DFT results

reaction Ru(EtCp)2* + H* → Ru(EtCp)* + EtCpH* on Ru(10-15) precovered with 11.8 H per nm², 1.69 nm² cell, EtCpH: 1-ethylcyclopentadiene
functional: r2SCAN+rVV10//rev-vdW-DF2
remark: the same calculation in rev-vdW-DF2 missed its lab check on clean surfaces' barriers; an adsorbate's ring lies on the surface, and has nearly left its metal; an adsorbed state may be short-lived; the barrier may be too low, as DFT didn't follow the whole path; DFT didn't follow the whole path
activation energy E_a (reference: reactants adsorbed separately): 1.17 eV

cassiterite (tin dioxide), complex formed by In replacing Sn and F replacing O, charge +1, spin 1/2, about Cs symmetry, nucleus: O with 2 Sn at 2.17 to 2.18 Å and 1 In at 2.29 Å, with the most spin
functional: HSE
oxygen-17 hyperfine interaction tensor eigenvalue closest to zero: 78.5 MHz
¹⁷O A-tensor eigenvalue of intermediate magnitude: 79.7 MHz
¹⁷O principal hyperfine coupling constant (largest in magnitude): -315 MHz
core contribution to the ¹⁷O Fermi contact term: 113 MHz

amorphous In-Ga mixed oxide with a molar In-to-Ga ratio of 1:5, O atom (bonded to 3 Ga; 2.65 Å from the defect) at interstitial H (charge -1; as H on metal; nearest metals Ga at 1.5 Å, Ga at 3.0 Å, Ga at 3.0 Å, Ga at 3.2 Å and Ga at 3.3 Å)
functional: r²SCAN
remark: such values missed their lab check; a learned potential made the glass; usually not the lowest form at this charge
oxygen-17 quadrupolar coupling C_Q: 5.61 MHz
electric-field-gradient (EFG) asymmetry η: 0.52

hydroxylated (0001) slab of wurtzite ZnO (bridging OH: 5.6 nm⁻²), C atom (in C3H10NOSn; bonded to 3 H and N; one of 2 alike) of the adsorbed product of the step O-SnMe(NMe2)2* + H2O → O-SnMe(NMe2)(OH)* + HNMe2 (earlier: SnMe(NMe2)3 binds at O-H and loses NMe2 as HNMe2), adsorbate coverage of 0.92 per nm²
functional: HSE06 ΔSCF on r2SCAN+rVV10 geometries
remark: its lab check passed, but had no case like this; the slab has an unscreened polarization field; the slab's own field lowers the top's lines by roughly 0.2 eV against the substrate's; the product may have lower forms
E_B(C 1s) (adsorbate-free surface E_vac = 0, calibrated to one experimental line): 288.98 eV

hydroxylated (-111) surface of monoclinic HfO₂ with 2.3 terminal and 2.3 bridging OH groups per nm², S atom (bonded to O and Cl, and to O of the surface; accepting an H bond from O) of intact adsorbed SOCl2, adsorbate coverage of 0.76 per nm²
functional: HSE06 ΔSCF on r2SCAN+rVV10 geometries
remark: its lab check passed, but had no case like this; partly dissociated, with a bond stretched by over 18%; at best metastable, as a reacted form is lower; less sure, as electrons probably drifted into a level that the hole pulls down
E_B(S 2p3/2) (adsorbate-free surface E_vac = 0, calibrated to one experimental line): 172.32 eV

amorphous In-Ga-Zn-O (In:Ga:Zn = 3:2:1), O atom (neighbours Ga at 1.93 Å (which has 4 O), In at 2.18 Å (6 O), In at 2.26 Å (4 O), In at 2.27 Å (6 O); 2.56 Å from the defect) at an O vacancy (charge 0; the missing O was bonded to 2 In and 1 Ga; nearest metals In at 1.5 Å, In at 1.8 Å, Ga at 2.2 Å, In at 3.6 Å and Ga at 3.7 Å)
functional: r²SCAN
remark: not checked against measurements; a learned potential made the glass; the structure isn't a minimum in HSE06; with the core hole its sign may differ
initial-state O 1s core-level binding energy shift relative to the O average in the defect-free film: 0.07 eV
O 1s binding energy shift without final-state effects, relative to the same atom in the absence of the defect: 0.70 eV

4H-silicon carbide, Al replacing C, at the k site of C, total magnetic moment 2 μ_B for q = +3 and 1 μ_B for q = +2
functional: DD-r2SCAN
remark: the spin is unsure; the same atoms are lower as another defect; from an extrapolated curve; such barriers missed their lab check, and real ones can be far lower
classical electron trapping barrier from configuration-coordinate potential energy curves, defect charge +3 before capture: 2.45 eV

oxidation by aqueous HO₂⁻ of the Si–H bond in silicon modeled as a Si(SiH₃)F₂–H cluster, extra explicit H2O: 3, etchant: 1 mol/L, reaction type: multistep oxidation
functional: PBE0-D3(BJ)/SMD//B3LYP-D4
remark: this method missed its lab check; the change with temperature is unreliable
lg(k/s⁻¹) per bond from Eyring theory at 80 °C and c(etchant) = 1 mol/L: 3.3